H/WSi2(112) (tetragonal, Si termination, Cl precoverage 9.6 nm⁻²), A = 1.24 nm² / rev-vdW-DF2 (remark: the surface itself rearranges; the layer rearranges into a lower form than its reference; the search may have missed a lower arrangement of the layer; may include a further rebuilding of the surface) / shortest bond from adsorbate H to surface Si: 1.56 Å
H* on Si-terminated NiSi2(111) pre-covered with 15.6 Si nm⁻², A = 1.15 nm² / rev-vdW-DF2 / shortest bond from adsorbate H to surface Si: 1.51 Å
atomic H adsorbed on Si-terminated CoSi2(111) precovered with 10.8 H per nm², A = 1.12 nm² / rev-vdW-DF2 / shortest bond from adsorbate H to surface Si: 1.50 Å